Simulation summary

According to r²SCAN+rVV10 with HSE06 band edges, rhombohedral GeSb₂Te₄(0001) covered by cubic LaPd₃(111) (remark: this method failed a lab check: a barrier's change between two metals on one substrate) has an n-type Schottky barrier of 0.09 eV and a p-type Schottky barrier of 0.03 eV.
According to r²SCAN with HSE06 band edges, the V₃Si/AlGaAs₂(001) interface (remark: this method failed a lab check: a barrier's change between two contacts on one III–V crystal; this method failed a lab check: a barrier's change between two nitrides or other such compounds on Si or Ge) has an n-type Schottky barrier of 0.91 eV and a p-type Schottky barrier of 0.83 eV.
At the r²SCAN+rVV10 with HSE06 band edges level, SiO₂(111) (α-cristobalite structure) covered by Au(001) shows an n-type Schottky barrier of 2.95 eV. In experiments on Au on SiO2 (amorphous), the Schottky barrier for electrons is 4.05 eV (film, MOS capacitance-voltage).
According to r²SCAN with HSE06 band edges, the Er₃Si₅/InAlAs₂(001) interface (remark: this method failed a lab check: a barrier's change between two contacts on one III–V crystal; this method failed a lab check: a barrier's change between two nitrides or other such compounds on Si or Ge; 4f levels left out) has an n-type Schottky barrier of 0.53 eV and a p-type Schottky barrier of 0.83 eV.
According to r²SCAN+rVV10 with HSE06 band edges, SiO₂(100) [I4̄2d] covered by monoclinic TaSe₃(001) (remark: this method failed a lab check: a barrier's change between two metals on one substrate) has an n-type Schottky barrier of 3.61 eV and a p-type Schottky barrier of 4.21 eV.
According to r²SCAN+rVV10 with HSE06 band edges, Si₃N₄(101̄0) (α-silicon nitride structure) covered by Pd(111) has an n-type Schottky barrier of 4.52 eV.
At the r²SCAN+rVV10 with HSE06 band edges level, cubic PbS(110) covered by monoclinic Ta₂Se₃(101̄) (remark: this method failed a lab check: a barrier's change between two metals on one substrate) shows an n-type Schottky barrier of -0.08 eV.
At the r²SCAN with HSE06 band edges level, Sn on InGaAs2(110) (remark: this method failed a lab check: a barrier's change between two contacts on one III–V crystal; this method failed a lab check: a barrier's change between two nitrides or other such compounds on Si or Ge) shows an n-type Schottky barrier of -0.11 eV and a p-type Schottky barrier of 0.62 eV.
According to r²SCAN+rVV10 with HSE06 band edges, a Pb(111) contact to single-layer Bi₂Te₃ (remark: this method failed a lab check: a barrier's change between two contacts, against spectra) has an n-type Schottky barrier of -0.923 eV and a p-type Schottky barrier of 1.361 eV.
At the r²SCAN+rVV10 with HSE06 band edges level, monolayer BiOBr on 1T-TaS2 (remark: this method failed a lab check: a barrier's change between two contacts, against spectra) shows an n-type Schottky barrier of 0.285 eV.
According to r²SCAN+rVV10 with HSE06 band edges, cubic BAs(111)B covered by trigonal Sb₂Te(0001) (remark: this method failed a lab check: a barrier's change between two metals on one substrate) has an n-type Schottky barrier of 1.43 eV and a p-type Schottky barrier of 0.32 eV.
At the r²SCAN+rVV10 with HSE06 band edges level, cubic PbS(110) covered by Chevrel-phase Mo₃Te₄(011̄2) (remark: this method failed a lab check: a barrier's change between two metals on one substrate) shows an n-type Schottky barrier of 0.20 eV.
At the r²SCAN+rVV10 with HSE06 band edges level, a 1T-TaS₂ contact to single-layer BiOI (remark: this method failed a lab check: a barrier's change between two contacts, against spectra) shows an n-type Schottky barrier of 0.367 eV.
According to r²SCAN with HSE06 band edges, LaPd3 on AlGaSb2(001) (remark: this method failed its lab check) has an n-type Schottky barrier of 0.37 eV and a p-type Schottky barrier of 0.48 eV.
At the r²SCAN+rVV10 with HSE06 band edges level, a NbC(100) contact to single-layer PbI₂ (remark: this method failed a lab check: a barrier's change between two contacts, against spectra) shows an n-type Schottky barrier of -0.574 eV.
According to r²SCAN with HSE06 band edges, the Mg/Ga₂AsP(001) interface (remark: this method failed a lab check: a barrier's change between two contacts on one III–V crystal; this method failed a lab check: a barrier's change between two nitrides or other such compounds on Si or Ge) has an n-type Schottky barrier of 1.06 eV and a p-type Schottky barrier of 0.75 eV.
According to r²SCAN with HSE06 band edges, the ErH₂/β-Ga₂O₃(2̄01) interface (remark: this method failed its lab check; 4f levels left out) has an n-type Schottky barrier of -0.09 eV and a p-type Schottky barrier of 4.28 eV.
According to r²SCAN with hybrid band edges, the amorphous TiO₂/SiGe heterojunction (remark: a learned potential made the glass; this method failed its lab check) has a conduction band offset (CBO, TiO₂ relative to SiGe) of 0.587 eV.
According to r²SCAN+rVV10 with HSE06 band edges, LiTaO₃(112̄0) (lithium niobate structure) covered by Cu₃Au(111) has an n-type Schottky barrier of 1.35 eV.
At the r²SCAN+rVV10 with HSE06 band edges level, a Sn(101) contact to single-layer BiOCl (remark: this method failed a lab check: a barrier's change between two contacts, against spectra) shows an n-type Schottky barrier of -0.35 eV.
According to r²SCAN with HSE06 band edges, Cr on CdZnTe2(001) (remark: this method failed a lab check: a barrier's change between two contacts on one III–V crystal; this method failed a lab check: a barrier's change between two nitrides or other such compounds on Si or Ge) has an n-type Schottky barrier of 0.62 eV and a p-type Schottky barrier of 0.85 eV.
According to r²SCAN+rVV10 with HSE06 band edges, a Ta(100) contact to single-layer BiOCl (remark: this method failed a lab check: a barrier's change between two contacts, against spectra) has an n-type Schottky barrier of -0.751 eV.
According to r²SCAN+rVV10 with HSE06 band edges, a Zn(101̄0) contact to single-layer BiOI (remark: this method failed a lab check: a barrier's change between two contacts, against spectra) has an n-type Schottky barrier of -0.405 eV.
At the r²SCAN+rVV10 with HSE06 band edges level, Pm-3m ScRh3(100) on Cm B4C(010) (remark: this method failed a lab check: a barrier's change between two metals on one substrate) shows an n-type Schottky barrier of 2.66 eV and a p-type Schottky barrier of 1.13 eV.
According to r²SCAN with HSE06 band edges, the W/AlGaAs₂(001) interface (remark: this method failed a lab check: a barrier's change between two contacts on one III–V crystal; this method failed a lab check: a barrier's change between two nitrides or other such compounds on Si or Ge) has an n-type Schottky barrier of 0.84 eV and a p-type Schottky barrier of 0.90 eV.
At the r²SCAN+rVV10 with HSE06 band edges level, a Ni(100) contact to single-layer BiOCl (remark: this method failed a lab check: a barrier's change between two contacts, against spectra) shows an n-type Schottky barrier of -0.432 eV.
At the r²SCAN with HSE06 band edges level, GdSi2 on InGaP2(001) (remark: this method failed its lab check; 4f levels left out) shows an n-type Schottky barrier of 0.78 eV.
At the r²SCAN+rVV10 with HSE06 band edges level, Al3Sc(111) on YAlO3(010) (orthorhombic perovskite structure) shows an n-type Schottky barrier of 3.33 eV.
According to r²SCAN+rVV10 with HSE06 band edges, monolayer Bi2Te3 on CoSi2(111) (remark: this method failed a lab check: a barrier's change between two contacts, against spectra) has an n-type Schottky barrier of -0.763 eV and a p-type Schottky barrier of 1.201 eV.